Simulation summary

RPBE on r2SCAN geometries run on osmium (P63/mmc), vacancy-mediated Li diffusion, on the Os sublattice, in a pair with one Os vacancy (remark: not checked against measurements) finished: barrier to long-range 3D migration = 2.63 eV, highest saddle-point energy for solute jumps, relative to the most stable solute–vacancy pair = 0.73 eV, impurity–vacancy binding energy (positive if attractive) = 0.20 eV
r2SCAN+rVV10 run on amorphous form of HfOF2, ligand transfer F* + Si(CH3)4 → CH3* + SiF(CH3)3, which hands CH3 to a top Hf atom (originally bonded to 6 F), 1.39 nm² supercell (remark: one site of one small amorphous model) finished: r(C-Hf) at the TS, bond formed = 2.30 Å, r(Si-F) at the TS, bond formed = 1.97 Å, interatomic Si-C distance in the activated complex (bond cleaved by the reaction) = 2.44 Å, interatomic F-Hf distance in the activated complex (bond cleaved by the reaction) = 2.05 Å, ν_imag of the transition state (lower bound) = 221 1/cm